Calculated properties

HISS run on α-Al2O3, Fe_Al center, net spin 2 μB at charge +1 and 3 μB at charge 0, in a metastable form at charge 0 (remark: a lower electronic state was found; such values missed their lab check) finished: energy released on relaxing charge state +1 from the equilibrium geometry of charge state 0 to its own = 1.31 eV, Huang–Rhys S of the final charge state +1 after a vertical transition at the geometry of charge state 0 = 17, effective mode energy in charge state +1, one-dimensional +1/0 configuration coordinate = 67 meV, energy released on relaxing charge state 0 from the equilibrium geometry of charge state +1 to its own = 1.55 eV, Huang–Rhys S of the final charge state 0 after a vertical transition at the geometry of charge state +1 = 20, effective mode energy in charge state 0, one-dimensional +1/0 configuration coordinate = 69 meV
DD-r2SCAN run on monoclinic HfO2 (P2_1/c, No. 14), Ta_Hf center, net spin 1 μB at charge 0 and 2 μB at charge -1 (remark: such values missed their lab check) finished: energy released on relaxing charge state 0 from the equilibrium geometry of charge state -1 to its own = 0.90 eV, Huang–Rhys S of the final charge state 0 after a vertical transition at the geometry of charge state -1 = 16, effective mode energy in charge state 0, one-dimensional 0/-1 configuration coordinate = 48 meV, energy released on relaxing charge state -1 from the equilibrium geometry of charge state 0 to its own = 0.83 eV, Huang–Rhys S of the final charge state -1 after a vertical transition at the geometry of charge state 0 = 15, effective mode energy in charge state -1, one-dimensional 0/-1 configuration coordinate = 46 meV
r2SCAN run on Si, Pd_Si center, net spin 0 μB at charge 0 and 1 μB at charge -1 (remark: the spin is unsure; such values missed their lab check) finished: energy released on relaxing charge state 0 from the equilibrium geometry of charge state -1 to its own = 0.14 eV, Huang–Rhys S of the final charge state 0 after a vertical transition at the geometry of charge state -1 = 9.4, effective mode energy in charge state 0, one-dimensional 0/-1 configuration coordinate = 14 meV, energy released on relaxing charge state -1 from the equilibrium geometry of charge state 0 to its own = 0.10 eV, Huang–Rhys S of the final charge state -1 after a vertical transition at the geometry of charge state 0 = 8.7, effective mode energy in charge state -1, one-dimensional 0/-1 configuration coordinate = 12 meV
HSE06 run on β-Si3N4 (P63/m), vacancy of N next to a vacancy of Si, on the N site with 3 Si neighbours at a mean 1.73 Å, net spin 2 μB at charge +1 and 1 μB at charge 0 (remark: such values missed their lab check) finished: energy released on relaxing charge state +1 from the equilibrium geometry of charge state 0 to its own = 0.73 eV, Huang–Rhys S of the final charge state +1 after a vertical transition at the geometry of charge state 0 = 11, effective mode energy in charge state +1, one-dimensional +1/0 configuration coordinate = 52 meV, energy released on relaxing charge state 0 from the equilibrium geometry of charge state +1 to its own = 0.84 eV, Huang–Rhys S of the final charge state 0 after a vertical transition at the geometry of charge state +1 = 14, effective mode energy in charge state 0, one-dimensional +1/0 configuration coordinate = 52 meV
HISS run on AlN, C_N center, net spin 1 μB at charge +4 and 0 μB at charge +3 (remark: it has rearranged away from the named sites; one charge is never the lowest (negative U); an unsure charge correction; such values missed their lab check) finished: energy released on relaxing charge state +4 from the equilibrium geometry of charge state +3 to its own = 1.47 eV, Huang–Rhys S of the final charge state +4 after a vertical transition at the geometry of charge state +3 = 29, effective mode energy in charge state +4, one-dimensional +4/+3 configuration coordinate = 47 meV, energy released on relaxing charge state +3 from the equilibrium geometry of charge state +4 to its own = 1.35 eV, Huang–Rhys S of the final charge state +3 after a vertical transition at the geometry of charge state +4 = 31, effective mode energy in charge state +3, one-dimensional +4/+3 configuration coordinate = 39 meV
DD-r2SCAN run on quartz (O2Si) (P3_221, No. 154), B_Si center, net spin 1 μB at charge 0 and 0 μB at charge -1 (remark: such values missed their lab check) finished: energy released on relaxing charge state 0 from the equilibrium geometry of charge state -1 to its own = 1.87 eV, energy released on relaxing charge state -1 from the equilibrium geometry of charge state 0 to its own = 2.73 eV
r2SCAN run on HfZrO4 (Pc), Cu on Hf's site, net spin 4 μB at charge +1 and 3 μB at charge 0 (remark: one charge is never the lowest (negative U); the same atoms are lower as another defect; the spin is unsure; one charge would lose its carrier to a band; from an extrapolated curve; such values missed their lab check) finished: energy released on relaxing charge state +1 from the equilibrium geometry of charge state 0 to its own = 0.52 eV, Huang–Rhys S of the final charge state +1 after a vertical transition at the geometry of charge state 0 = 15
HSE06 run on GaN, Sb_Ga center, net spin 1 μB at charge +1 and 0 μB at charge 0 (remark: such values missed their lab check) finished: energy released on relaxing charge state +1 from the equilibrium geometry of charge state 0 to its own = 1.40 eV, energy released on relaxing charge state 0 from the equilibrium geometry of charge state +1 to its own = 0.68 eV
DD-r2SCAN run on zinc-blende Si0.5Ge0.5, C_i center, an ordered alloy, net spin 1 μB at charge +1 and 0 μB at charge 0 (remark: such values missed their lab check) finished: energy released on relaxing charge state +1 from the equilibrium geometry of charge state 0 to its own = 0.10 eV, Huang–Rhys S of the final charge state +1 after a vertical transition at the geometry of charge state 0 = 4.0, effective mode energy in charge state +1, one-dimensional +1/0 configuration coordinate = 26 meV, energy released on relaxing charge state 0 from the equilibrium geometry of charge state +1 to its own = 0.11 eV, Huang–Rhys S of the final charge state 0 after a vertical transition at the geometry of charge state +1 = 3.9, effective mode energy in charge state 0, one-dimensional +1/0 configuration coordinate = 28 meV
DD-r2SCAN run on beta-Ga2O3 (C2/m), Te on O's site, on the O site with 3 Ga neighbours at a mean 1.91 Å, net spin 0 μB at charge +2 and 1 μB at charge +1 (remark: a lower electronic state was found; one charge is never the lowest (negative U); such values missed their lab check) finished: energy released on relaxing charge state +2 from the equilibrium geometry of charge state +1 to its own = 1.97 eV, energy released on relaxing charge state +1 from the equilibrium geometry of charge state +2 to its own = 2.00 eV
r2SCAN run on C (Fd-3m, No. 227), Hg_C center, net spin 2 μB at charge 0 and 1 μB at charge -1 (remark: the spin is unsure; such values missed their lab check) finished: energy released on relaxing charge state 0 from the equilibrium geometry of charge state -1 to its own = 0.12 eV, Huang–Rhys S of the final charge state 0 after a vertical transition at the geometry of charge state -1 = 3.3, effective mode energy in charge state 0, one-dimensional 0/-1 configuration coordinate = 37 meV, energy released on relaxing charge state -1 from the equilibrium geometry of charge state 0 to its own = 0.12 eV, Huang–Rhys S of the final charge state -1 after a vertical transition at the geometry of charge state 0 = 3.2, effective mode energy in charge state -1, one-dimensional 0/-1 configuration coordinate = 37 meV
DD-r2SCAN run on InGaZnO4 (P2/m), Os on Ga's site, with its cations ordered, net spin 2 μB at charge +3 and 1 μB at charge +2 (remark: such values missed their lab check) finished: energy released on relaxing charge state +3 from the equilibrium geometry of charge state +2 to its own = 0.99 eV, Huang–Rhys S of the final charge state +3 after a vertical transition at the geometry of charge state +2 = 26, effective mode energy in charge state +3, one-dimensional +3/+2 configuration coordinate = 32 meV, energy released on relaxing charge state +2 from the equilibrium geometry of charge state +3 to its own = 0.98 eV, Huang–Rhys S of the final charge state +2 after a vertical transition at the geometry of charge state +3 = 26, effective mode energy in charge state +2, one-dimensional +3/+2 configuration coordinate = 33 meV
HISS run on Ge, O_Ge center, net spin 0 μB at charge 0 and 1 μB at charge -1 (remark: it has rearranged away from the named sites; such values missed their lab check) finished: energy released on relaxing charge state 0 from the equilibrium geometry of charge state -1 to its own = 0.12 eV, Huang–Rhys S of the final charge state 0 after a vertical transition at the geometry of charge state -1 = 10, effective mode energy in charge state 0, one-dimensional 0/-1 configuration coordinate = 12 meV, energy released on relaxing charge state -1 from the equilibrium geometry of charge state 0 to its own = 0.12 eV, Huang–Rhys S of the final charge state -1 after a vertical transition at the geometry of charge state 0 = 11, effective mode energy in charge state -1, one-dimensional 0/-1 configuration coordinate = 12 meV
r2SCAN run on monoclinic ZrO2 (P21/c), Os on Zr's site, net spin 1 μB at charge +3 and 2 μB at charge +2 (remark: such values missed their lab check) finished: energy released on relaxing charge state +3 from the equilibrium geometry of charge state +2 to its own = 0.66 eV, Huang–Rhys S of the final charge state +3 after a vertical transition at the geometry of charge state +2 = 14, effective mode energy in charge state +3, one-dimensional +3/+2 configuration coordinate = 36 meV, energy released on relaxing charge state +2 from the equilibrium geometry of charge state +3 to its own = 0.76 eV, Huang–Rhys S of the final charge state +2 after a vertical transition at the geometry of charge state +3 = 16, effective mode energy in charge state +2, one-dimensional +3/+2 configuration coordinate = 38 meV
DD-r2SCAN run on 4H-SiC (P63mc), Pd on Si's site, on the hexagonal site of Si, net spin 2 μB at charge 0 and 3 μB at charge -1 (remark: such values missed their lab check) finished: energy released on relaxing charge state 0 from the equilibrium geometry of charge state -1 to its own = 0.28 eV, Huang–Rhys S of the final charge state 0 after a vertical transition at the geometry of charge state -1 = 3.8, effective mode energy in charge state 0, one-dimensional 0/-1 configuration coordinate = 61 meV, energy released on relaxing charge state -1 from the equilibrium geometry of charge state 0 to its own = 0.29 eV, Huang–Rhys S of the final charge state -1 after a vertical transition at the geometry of charge state 0 = 3.9, effective mode energy in charge state -1, one-dimensional 0/-1 configuration coordinate = 64 meV